DFT results

formula & symmetry & case & method & remark & ν$_{res}$ for phonon scattering [THz] \\
\hline
Al1 N1 & - & Ge$_\text{Al}$, defect charge of -1 & r2SCAN + T-matrix & not checked against measurements; the defect's scattering is probably a little low; a weak resonance can come from the cell's size & 2.8 \\
4H-SiC & P63mc & Sr on Si's site, 4H polytype, quasi-cubic (k) Si site, charge -2 & HSE06 (partly with r2SCAN force constants) + T-matrix & not checked against measurements; the defect's scattering is probably a little low; a weak resonance can come from the cell's size; from a small supercell, whose images affect the defect strongly & 3.2 \\